Computed values

- Si: silicon with 2 C added and 4 Si removed, in charge state −2, structure aeb0fd: r²SCAN ΔE vs. initial structure -2.63 eV